Simulation summary

PBEsol ΔSCF on HSE06 geometries predicts that a Si atom (bonded to 3 O at 1.61 to 1.63 Å and 1 Si at 2.32 Å; 0.5 Å into the Si from the interface) in a stack of SiO₂ on (001)-oriented Si with 1.5% compressive biaxial strain applied (remark: atoms' shifts narrowly missed their lab check; one small model of the interface; the frozen core made Si's shifts 12% too large in test molecules) has a ΔBE(Si 2p) vs. the mean in the Si interior of 2.03 eV, an initial-state ΔBE(Si 2p) vs. mean line in the Si interior of 0.90 eV and a final-state part of the Si 2p CLS (vs. Si interior mean) of 1.13 eV.